Computed values

Within PBE, In2Ga3AsN4 (P1) (+0.8% uniaxial strain along [001]) (remark: doubtful: the gap is so narrow that the bands may be inverted) is found to have a conduction-band effective mass of 0.04 m0.

CoNi3Ge2O8 (Pmc2_1) was studied in PBE+U, where its lattice parameter along the a axis equals 6.046 Å, its lattice parameter b equals 4.952 Å and its lattice parameter c equals 10.36 Å.

the Ni-Au-Cd compound Ni3Au2Cd3 (Pmmm) (-0.8% biaxial strain in the (001) plane) was studied in PBE, where its density of states N(E) averaged over approximately EF ± 0.2 eV equals 0.422 states/eV per atom, its strain energy equals 0.983 meV per atom and its mean in-plane stress σ∥ (positive = tensile) equals -1.147 GPa.

InGaBAs3 (P3m1) was studied in SevenNet-0 (machine-learned potential), where its atomic volume equals 21.8 Å3/atom.

Within PBE, ordered SrHf0.5Ti0.5O3 (I4/m) is found to have a ΔEf of -3.21 eV atom⁻¹.

Within MACE-MPA-0 (machine-learned potential), a 2D slab of ordered Hf0.5Zr0.5SnSe4 (-1.2% uniaxial strain in its plane, at right angles to a shortest lattice vector) is found to have a min. optical phonon freq. at Γ (imag. as negative) of 37.63 cm⁻¹.

SnZnTe2 (P-6m2) was studied in r²SCANh, where its calculated smallest valence-to-conduction band gap at the same k-point equals 1.599 eV.

Within optB88-vdW, the magnesium zinc oxide Mg5ZnO6 (Cmmm) (at 2.5 GPa) is found to have a calculated smallest valence-to-conduction band gap at the same k-point of 3.776 eV.

ordered PbS0.2Te0.8 (I4/mmm) (-1.5% biaxial strain in the (001) plane) was studied in GFN1-xTB (tight binding), where its atomic volume equals 27.9 Å3/atom.

Within LDA, ordered AlAs0.25Sb0.75 (R3m) is found to have a min. optical phonon freq. at Γ (imag. as negative) of 28.85 cm⁻¹.

Within GW (G₀W₀@PBE), ScInN2 (P4/mmm) (+3% uniaxial strain along [001]) is found to have a calculated bandgap of 1.01 eV.

Within revPBE, the platinum silicide Pt2Si3 (P6_3/mmc) (-2.25% biaxial strain in the (0001) plane, other dimensions held) is found to have a calculated bandgap of 0.00 eV.

Within r2SCAN, HgZn5STe5 (P3m1) (remark: doubtful: the gap is so narrow that the bands may be inverted) is found to have a conduction-band effective mass of 0.11 m0.

TiPtS2Se2 (P-3m1) was studied in PBE+D3(BJ), where its atomic volume equals 19.2 Å3/atom.

the Au-Ag-Bi compound AuAg2Bi2 (Cmce) (-1.2% biaxial strain in the (100) plane) was studied in PET-OMAD-S (machine-learned potential), where its atomic volume equals 22.2 Å3/atom.

ordered SnS1.25Se0.75 (P3m1) was studied in PET-OMat-S+D3(BJ) (machine-learned potential) (remark: without LO-TO splitting), where its top zone-centre optical mode equals 337 cm⁻¹.

LiPS3 (C2/m) was studied in rev-vdW-DF2 (remark: doubtful), where its hole effective mass mh* harmonically averaged over directions equals 1.103 m0.

Ti7C3N4 (R3m) (-0.75% biaxial strain in the (11-20) plane) was studied in PET-MAD-S 1.6 (machine-learned potential), where its atomic volume equals 9.7 Å3/atom.

the Co-Ag-Cu-Pd compound CoAgCuPd (P3m1) (+1.6% biaxial strain in the (0001) plane) was studied in SevenNet-l3i5 (machine-learned potential), where its strain energy equals 4.936 meV per atom and its mean in-plane stress σ∥ (positive = tensile) equals 3.069 GPa.

Zr2TiGeO8 (Cm) (-1.2% biaxial strain in the (010) plane) was studied in SevenNet-0 (machine-learned potential), where its strain energy equals 3.484 meV per atom and its mean in-plane stress σ∥ (positive = tensile) equals -3.470 GPa.

Within r2SCAN, the vanadium tungsten oxide V3WO8 (Cmmm) (on the lattice of Nb3WO8) is found to have a net spin moment of 0.42 μB per atom.

GdH3O3 (P6_3/m) was studied in PBE, where its largest single-site spin moment (m_max) equals 6.792 μ_B.

the tantalum tungsten molybdenum phosphide TaWMoP3 (P3m1) (+4.5% uniaxial strain along [0001]) was studied in rSCAN (remark: doubtful: the k-mesh, or the interpolation on it, may be too coarse), where its density of states N(E) averaged over approximately EF ± 0.2 eV equals 0.416 states/eV per atom.

Within PBE+D3(BJ), SbTaF8 (Cmmm) is found to have a hole effective mass mh* harmonically averaged over directions of 1.948 m0.